amorphous InGaO_x (In/Ga = 2/1), O atom (bonded to 4 In; 2.88 Å from the defect) at an O vacancy holding one H (charge +1; as H on metal; the missing O was bonded to 4 In; nearest metals In at 2.0 Å, In at 2.3 Å, In at 2.4 Å, In at 2.5 Å and In at 3.3 Å); r²SCAN (remark: not checked against measurements; a learned potential made the glass; includes a lasting rearrangement of the glass; without the cell's charged background, about 0.2 eV higher per unit of positive charge; with the core hole its sign may differ); initial-state chemical shift of the O 1s binding energy from its mean in the defect-free film: -0.03 eV; defect-induced initial-state shift in the O 1s binding energy of the same atom: 0.01 eV